Computed values

r2SCAN run on amorphous Ga-Zn oxide (Ga:Zn = 5:1), Ga atom (neighbours O at 1.90, 1.92, 1.94 and 2.05 Å; H at 1.60 Å; nearest metal Ga at 2.80 Å; 1.6 Å from the defect) at two interstitial H from a split H2 (charge 0; as one H on metal and a hydroxyl; the metals nearest to either H are Ga at 1.6 Å, Ga at 2.4 Å, Ga at 2.5 Å, Zn at 2.8 Å and Ga at 3.0 Å) (remark: such values missed their lab check; a learned potential made the glass) finished: ⁷¹Ga quadrupolar coupling constant C_Q = 20.0 MHz, EFG asymmetry parameter η = 0.62
ωB97X-D3(BJ) run on reactant complex of the gas-phase ligand exchange Ta((CH3)3CN)(N(CH3)2)3 + SiH2Cl2 → TaH((CH3)3CN)(N(CH3)2)2 + SiHCl2N(CH3)2, singlet spin state finished: Ta-N bond length (bond that breaks during the reaction) = 2.19 Å, Mayer bond order of the reaction's scissile Ta–N bond = 0.55, Si-H bond length (bond that breaks during the reaction) = 1.48 Å, Mayer bond order of the reaction's scissile Si–H bond = 0.92, separation of the tantalum and hydrogen atoms between which the reaction forms a bond = 3.38 Å, Ta-H Mayer bond order (bond formed by the reaction) = 0.03